Within optB88-vdW, Ta₂La₃N₆ (I4/mmm) is found to have a density of electronic states g(E) within roughly 0.4 eV on either side of the Fermi level of 0.192 states/eV per atom.
Within DFT-PBEsol, a neutral Sb vacancy (site 1 of 2) in Ga2Al2As3Sb (Cm) (48-atom cell, from the pure elements) (remark: doubtful) is found to have a formation enthalpy of 2.07 eV.
a (100)-oriented MgKRbH₄ surface (I4mm) (d_slab = 4.1 Å) was studied in DFT-HSE06, where its calculated minimum direct band gap equals 3.521 eV.
Within DFT-PBEsol, CdCuAgGeSe₄ (C2) is found to have an atomic volume of 24.2 Å3/atom.